Computed values

## SrRuAl2 (space group Cmcm, #63)
HSE06 results
calculated band gap: 0.0 eV

## Ta3MnO8 (space group Cm, #8)
r2SCAN results
remark: not the ground state
calculated band gap: 0.0 eV

## TiNb2CrN4 (space group R3m, #160)
PBEsol results
formation energy: -1.2 eV/atom

## In2Al5As4P3 (space group R3m, #160)
HSE06 results
lattice constant a: 4.033 Å
lattice constant c: 69.37 Å
density: 3.859 g/cm³
mean distance to the nearest neighbour: 2.451 Å
shortest distance from Al to its first shell of neighbours: 2.372 Å
longest distance from Al to its first shell of neighbours: 2.467 Å

## GaAl4N2As3 (space group I-4m2, #119)
HISS results
volume: 17 Å³/atom

## 1T-PdSe2 (space group P-3m1, #164), +1% uniaxial strain along [1-100]
HSE06 results
density of states within about 0.2 eV of the Fermi level: 0.294 states/eV per atom
mean Fermi velocity: 5.036 10⁵ m/s
energy relative to the unstrained cell: 0.636 meV/atom
uniaxial stress, positive in tension: 0.931 GPa

## Ti2BiSb3 (space group Fmm2, #42), +1% biaxial strain in the (001) plane
r2SCAN results
lattice constant a: 5.895 Å
lattice constant b: 9.739 Å
lattice constant c: 9.468 Å
density: 8.187 g/cm³
mean distance to the nearest neighbour: 2.942 Å
shortest distance from Bi to its first shell of neighbours: 2.934 Å

## ZrPdGa (space group P6_3/mmc, #194)
PBEsol results
bulk modulus: 146 GPa